DFT results

Be-doped (10^16.6 cm⁻³) GaP alloyed with 30% GaAs and grown at 750 °C with an anion share of 0.4 was studied in HSE (33% exact exchange) with charged-cell correction, where its thermal ionisation energy of the acceptor equals 0.0336 eV.